First-principles data

Cs3AuCl2 [I4/mmm] was studied in rev-vdW-DF2 (remark: without LO-TO splitting), where its maximum zone-center phonon frequency (no LO-TO splitting) equals 118 cm⁻¹. RbKMgH4 [I4mm, No. 107] was studied in PET-OMAD-S (machine-learned potential) (remark: without LO-TO splitting), where its maximum zone-center phonon frequency (no LO-TO splitting) equals 1152 cm⁻¹. Within BEEF-vdW, L12 ScRh3 (remark: without LO-TO splitting) is found to have a maximum zone-center phonon frequency (no LO-TO splitting) of 230 cm⁻¹. KBiO2 [C2/c, No. 15] (biaxially strained by +1% in the (010) plane) was studied in r²SCAN (remark: without LO-TO splitting), where its maximum zone-center phonon frequency (no LO-TO splitting) equals 535 cm⁻¹. Within rVV10, Hf2ZrTiSe8 [C2/m] (remark: without LO-TO splitting) is found to have a maximum zone-center phonon frequency (no LO-TO splitting) of 238 cm⁻¹. B3AlAsSb3 [R3m] was studied in PET-OMAD-S (machine-learned potential) (remark: without LO-TO splitting), where its maximum zone-center phonon frequency (no LO-TO splitting) equals 637 cm⁻¹. Within MACE-MPA-0 (machine-learned potential), AgTlSe2 [R-3m, No. 166] (remark: without LO-TO splitting) is found to have a maximum zone-center phonon frequency (no LO-TO splitting) of 112 cm⁻¹. Fr2K3Cl5 [C2/m, No. 12] was studied in PBEsol (remark: without LO-TO splitting), where its maximum zone-center phonon frequency (no LO-TO splitting) equals 185 cm⁻¹. Within PET-OMat-S (machine-learned potential), MgZrRh [P4/nmm, No. 129] (remark: without LO-TO splitting) is found to have a maximum zone-center phonon frequency (no LO-TO splitting) of 293 cm⁻¹. W2GeC [P6_3/mmc, No. 194] was studied in r²SCAN (remark: without LO-TO splitting), where its maximum zone-center phonon frequency (no LO-TO splitting) equals 622 cm⁻¹. K2S2O5 [P2_1/m, No. 11] (under biaxial strain of -2.25% in the (001) plane, other dimensions fixed) was studied in PET-MAD-S 1.6+D3(BJ) (machine-learned potential) (remark: without LO-TO splitting), where its maximum zone-center phonon frequency (no LO-TO splitting) equals 1166 cm⁻¹. FrCs2I3Br6 [C2/m, No. 12] was studied in PBEsol (remark: without LO-TO splitting), where its maximum zone-center phonon frequency (no LO-TO splitting) equals 180 cm⁻¹. H4CrO2Br2 [C2/m, No. 12] was studied in PBEsol (remark: without LO-TO splitting), where its maximum zone-center phonon frequency (no LO-TO splitting) equals 3322 cm⁻¹. Within PBEsol, W2IrPt [Pmmm] (remark: without LO-TO splitting) is found to have a maximum zone-center phonon frequency (no LO-TO splitting) of 202 cm⁻¹. TiIr7 [Fm-3m, No. 225] (biaxially strained by +2% in the (001) plane) was studied in PBEsol (remark: without LO-TO splitting), where its maximum zone-center phonon frequency (no LO-TO splitting) equals 207 cm⁻¹. Within r²SCAN, CaPtAgGe2 [F222] (on the lattice of SrPtAgGe2) (remark: without LO-TO splitting) is found to have a maximum zone-center phonon frequency (no LO-TO splitting) of 211 cm⁻¹. Within r²SCAN, Cd2Si2P3Sb [C2, No. 5] (keeping the Cd2Si2P3As lattice) (remark: without LO-TO splitting) is found to have a maximum zone-center phonon frequency (no LO-TO splitting) of 505 cm⁻¹. HfFe5 [F-43m, No. 216] (at 7.5 gigapascals) was studied in r²SCAN (remark: without LO-TO splitting), where its maximum zone-center phonon frequency (no LO-TO splitting) equals 439 cm⁻¹. Li2TlGaTe4 [I-4, No. 82] (ε_[001] = +1%, uniaxial) was studied in r²SCAN (remark: without LO-TO splitting), where its maximum zone-center phonon frequency (no LO-TO splitting) equals 330 cm⁻¹. Within HSE06, Cu2ThSb2 [P-3m1] (remark: without LO-TO splitting) is found to have a maximum zone-center phonon frequency (no LO-TO splitting) of 194 cm⁻¹. BiMoN3 [Pmc2_1, No. 26] was studied in r²SCAN (remark: without LO-TO splitting), where its maximum zone-center phonon frequency (no LO-TO splitting) equals 918 cm⁻¹. Within PBEsol, GaAl3Sb3As [Pmm2, No. 25] (biaxially strained by +1.5% in the (100) plane) (remark: without LO-TO splitting) is found to have a maximum zone-center phonon frequency (no LO-TO splitting) of 334 cm⁻¹. Within r2SCAN+D3(BJ), YMgNS [R-3m] (remark: without LO-TO splitting) is found to have a maximum zone-center phonon frequency (no LO-TO splitting) of 513 cm⁻¹. Al3PSb2 [I-4m2, No. 119] (at 3 gigapascals) was studied in r²SCAN (remark: without LO-TO splitting), where its maximum zone-center phonon frequency (no LO-TO splitting) equals 404 cm⁻¹. Within PET-OMat-S (machine-learned potential), Rh3Co [Pm-3m] (remark: without LO-TO splitting) is found to have a maximum zone-center phonon frequency (no LO-TO splitting) of 210 cm⁻¹. Within r²SCAN, Sn2SeS3 [R-3m] (+2.4% biaxial strain in the (0001) plane) (remark: without LO-TO splitting) is found to have a maximum zone-center phonon frequency (no LO-TO splitting) of 307 cm⁻¹. Within PET-OMat-S+D3(BJ) (machine-learned potential), Li3WO3F3 [R3, No. 146] (remark: without LO-TO splitting) is found to have a maximum zone-center phonon frequency (no LO-TO splitting) of 890 cm⁻¹. Within HSE06, Mg2TaCu [I4/mmm, No. 139] (remark: without LO-TO splitting) is found to have a maximum zone-center phonon frequency (no LO-TO splitting) of 301 cm⁻¹. Within PET-OMat-S (machine-learned potential), Ag2SnS2Se [Cmc21] (remark: without LO-TO splitting) is found to have a maximum zone-center phonon frequency (no LO-TO splitting) of 331 cm⁻¹. BaPtAu4 [Cmmm, No. 65] (at 1 gigapascals) was studied in r²SCAN (remark: without LO-TO splitting), where its maximum zone-center phonon frequency (no LO-TO splitting) equals 177 cm⁻¹. Within SevenNet-l3i5 (machine-learned potential), CsScTe2 [R-3m, No. 166] (remark: without LO-TO splitting) is found to have a maximum zone-center phonon frequency (no LO-TO splitting) of 221 cm⁻¹. AgAuZnGeTe4 [I-4, No. 82] (keeping the AgAuCdGeTe4 lattice) was studied in r²SCAN (remark: without LO-TO splitting), where its maximum zone-center phonon frequency (no LO-TO splitting) equals 194 cm⁻¹.